With HSE, we obtain for beta-Ga2O3 (+2.4% biaxial strain in (100), no Poisson relaxation) a computed minimum direct energy gap of 3.829 eV. Measurements on unstrained Ga2O3 (β, C2/m) find a smallest direct gap of 4.9 eV (ARPES). With PET-MAD-S 1.6 (machine-learned potential), we obtain for TaGaP in P4/nmm (remark: without LO-TO splitting) a highest Γ-point phonon frequency of 317 cm^-1. With r²SCAN, we obtain for Fe3GaZn2 in P6/mmm (remark: not the ground state) a ρ of 6.663 g cm⁻³, an average nearest-neighbor distance of 2.521 Å, a unit-cell parameter a of 5.003 Å, a c-axis lattice parameter of 4.231 Å and a ⟨d⟩ from the Zn site to its 9 NNs of 2.670 Å. Calculations on Cu3PTe4 in P-43m with GGA-PBEsol yield a bulk modulus B0 of 63 GPa. With GGA-PBEsol, we obtain for cubic perovskite KTaO3 (-2% uniaxial strain parallel to [111]) an E_strained − E_unstrained of 4.134 meV atom⁻¹ and a uniaxial stress (+ tensile, − compressive) of -5.217 GPa. Calculations on TiVIr2O8 in Immm with DFT-LDA yield a D(E) averaged from about 0.4 eV below to about 0.4 eV above EF of 0.440 states/eV per atom, a spin polarisation near the Fermi level of 17.34 % and a maximum spin magnetic moment on a single atom of 0.506 μB. With r2SCAN+D4, we obtain for AlAsSiSe in P3m1 a heat of formation of -0.47 eV/atom. With r2SCAN+SOC, we obtain for Cd4GeS5 in I4/mmm a heat of formation of -0.62 eV/atom.